[r²SCAN] monoclinic HfO₂ (P2₁/c, #14), Br atom occupying an O lattice site, 3-coordinate O site, mean O–Hf bond length 2.08 Å, spin-only moments 0 μB (charge +1) and 1 μB (charge 0) (remark: the host also self-traps holes; such energies were too low in their lab check): vertical luminescence energy for valence-band hole capture, initial defect charge 0 = 3.58 eV
[HISS] alpha-quartz SiO₂, interstitial O, M_tot = 1 μ_B at q = -1, M_tot = 0 μ_B at q = -2, metastable state at q = -1 (remark: such values missed their lab check): vertical emission energy for radiative electron capture at charge state -1 = 1.59 eV, vertical defect-to-conduction-band transition energy, initial charge -2 = 5.93 eV, vertical luminescence energy for valence-band hole capture, initial defect charge -2 = 3.04 eV, vertical optical ionization energy, hole to the valence band, initial charge state -1 = 7.38 eV